First-principles data

* AlOBr [No. 29]: HSE06 hybrid DFT computed smallest direct gap 4.39 eV